Computed values

[transition-state theory on r2SCAN+rVV10] adsorbed Co monomer on a pseudomorphic Cu double layer on Ir(111) (remark: not checked against measurements; the added element's arrangement is assumed; the prefactor is assumed, and may be tenfold off): site-exchange rate per path with a top-layer atom, 25 °C = 1.9e+07 s⁻¹, site-exchange rate per path with a top-layer atom, 100 °C = 2.3e+08 s⁻¹, site-exchange rate per path with a top-layer atom, 250 °C = 3.9e+09 s⁻¹, site-exchange rate per path with a top-layer atom, 400 °C = 1.9e+10 s⁻¹